## TaV2MoO6 (P1)
vdW-DF-C09 results
remark: doubtful
largest local spin magnetic moment μ_spin: 1.981 Bohr magnetons

## monoclinic NaNiO2 (P21/c), (010) face, 6.0 Å film
r2SCAN+rVV10 results
largest local spin magnetic moment μ_spin: 1.502 Bohr magnetons

## rhombohedral NiPtO3 (R-3), (11-20) face, 10.3 Å film
r²SCAN results
remark: not the ground state; doubtful: the run may have ended in a false, metastable or unconverged electronic or spin state
largest local spin magnetic moment μ_spin: 1.617 Bohr magnetons

## cubic RuCuAl (F-43m), Rh substitutional on Ru, 1 in 8
r²SCAN results
largest local spin magnetic moment μ_spin: 0.129 Bohr magnetons

## triclinic Cs3CuF6 (P-1)
GGA-PBEsol results
largest local spin magnetic moment μ_spin: 1.113 Bohr magnetons

## tetragonal Sr2MnO3F (P4/nmm)
HSE results
remark: not the ground state
largest local spin magnetic moment μ_spin: 3.404 Bohr magnetons

## rhombohedral KOsF6 (R-3)
LDA results
largest local spin magnetic moment μ_spin: 2.031 Bohr magnetons

## cubic TiNbVSn (F-43m)
BEEF-vdW results
remark: doubtful: the moment doesn't fit the electron count, so bands are partly filled on this k-mesh
largest local spin magnetic moment μ_spin: 1.152 Bohr magnetons

## KVS2O8 (R-3)
r2SCAN+D3(BJ) results
largest local spin magnetic moment μ_spin: 1.672 Bohr magnetons

## rhombohedral RbScTl2I6 (R3), Pb substitutional on Tl (site 1 of 2), 1 in 6
LDA results
largest local spin magnetic moment μ_spin: 0.470 Bohr magnetons

## monoclinic Cd4Sn8Zn4O15N (Cm)
rev-vdW-DF2+U results
remark: doubtful
largest local spin magnetic moment μ_spin: 0.001 Bohr magnetons

## rhombohedral Fe2CoNi (R3m), (11-20) face, 4.9 Å film
r²SCAN results
largest local spin magnetic moment μ_spin: 3.217 Bohr magnetons